DFT results

Formula & Symmetry & System & Theory & Remark & Result \\
\hline
the second transition state in the aqueous cleavage of the Al-O bond of [Al(OH)3-OSi(OH)3]⁻ (a cluster model of a silicate of Al) by F⁻ & - & 3 further explicit waters, etchant at 1 mol/L, a path on which the metal first binds the new group; at this point: Al-O breaks & B3LYP-D4/C-PCM & continuum solvation is poor at so high a charge & aluminum–oxygen separation along the bond to the leaving group 2.715 Å; imaginary-mode frequency νi (magnitude) 109 cm^-1 \\
ScN & Fm-3m & slip by 1/2[1-10] on (110) & HSE06 on r2SCAN geometries & not checked against measurements & γus (normal relaxation only) 1570 mJ/m² \\
electron-impact ion-pair formation from gas-phase HfCl3(OSiH3) giving HfCl2(OSiH3)⁺ and Cl⁻ & - & - & PBE0-D3(BJ)//ωB97X-D3(BJ) & not checked against measurements & thermochemical threshold Eth(0 K) 8.96 eV \\
5-atom Ir cluster supported on α-cristobalite SiO2(101) with a single-silanol density of 4.9 nm⁻² & - & unreacted with the surface & rev-vdW-DF2 & the same calculation in r2SCAN+rVV10 missed its lab check; may include a change of the surface itself; rests on an intact structure that is metastable against reacting with the surface; the flat form isn't level & energy of the heaped or upright form less the flat-lying form 0.23 eV \\
pair of neutral N and Rb atoms in vacuum & - & lowest electronic state found, spin-unrestricted & scalar-relativistic r2SCAN & - & expectation value of the S² operator with the atoms 1.6 Å apart 0.00; expectation value of the S² operator with the atoms 1.8 Å apart 2.01; expectation value of the S² operator with the atoms 2 Å apart 2.01; expectation value of the S² operator with the atoms 2.2 Å apart 2.02 \\
Ir & #225 & freestanding 1.78-nm-thick (111)-oriented thin film, 8 atomic layers, with 7.8 F atoms/nm² adsorbed in an ordered layer on the top face & r²SCAN & this method missed its lab check on elements' work functions & electron work function W, mean of the top and bottom sides 6.55 eV \\
Si3Ge in the P-4m2 structure with 0.694% substitution of Si by Al (2.5×10²⁰ cm⁻³) & - & ordered alloy, periodic array of neutral dopants, site beside 2 Si and 2 Ge, at the undoped r2SCAN lattice, site symmetry mm2, no spin-orbit coupling & TASK on r2SCAN geometries & not checked against measurements; another form is close in energy, and other methods may prefer it & ratio of doped to pristine band group velocity at the Fermi level, with supercell folding corrected for 0.98; fraction of spectral weight remaining in the unfolded band at the Fermi surface (FS) 94 %; Al-projected weight of the band at EF 1.2 %; replaced-atom character of the undoped band at the Fermi surface 0.5 % \\
amorphous Al2O3 with 7.2 OH per nm² & - & Si atom (bonded to 2 Cl, and to O of the surface) of intact adsorbed SiCl2, coverage 0.90 per nm² & PBEsol ΔSCF on r2SCAN+rVV10 geometries & not checked against measurements; one small patch, and a learned potential made the glass; the surface is metastable, as it has a lower form; at best metastable, as a reacted form is lower; a bond of the surface opens & Si 2p3/2 chemical shift referenced to the silicon atom bonded to 2 Cl in the free SiCl2 molecule -2.64 eV \\